Computed values

Sc3TiN4 in Pm-3m | PET-OMat-S (machine-learned potential) | bulk modulus B0 204 GPa
Co2AgAl4 in R-3m | MACE-MPA-0 (machine-learned potential) | bulk modulus B0 111 GPa
HgP₂ in No. 96 | PET-MAD-S 1.6 (machine-learned potential) | bulk modulus B0 53 GPa
FePd₂Cu in No. 123 | PBEsol | bulk modulus B0 186 GPa
MnFeCoPd in No. 99 | PET-OMat-S (machine-learned potential) (remark: doubtful: it relaxed to a cell whose proportions differ from the given one's by over 8%) | bulk modulus B0 129 GPa
Li3AcP2 in P-3m1 | r²SCAN | bulk modulus B0 56 GPa
Cd₂Hg₂Zn₄SeS₇ in No. 6 | Stillinger-Weber (force field) | bulk modulus B0 77 GPa
Fe₄CoAl in No. 123 | PET-OMat-S (machine-learned potential) | bulk modulus B0 135 GPa
AuAsO₄ in No. 15 | PBEsol (remark: doubtful: it relaxed to a cell whose proportions differ from the given one's by over 8%) | bulk modulus B0 26 GPa
LaLuO₃ in No. 12 | HSE06 | bulk modulus B0 129 GPa
Cu₂ZnBr₄ in No. 111 | BLYP | bulk modulus B0 25 GPa
BaCuSO in No. 47 | SevenNet-0 (machine-learned potential) | bulk modulus B0 67 GPa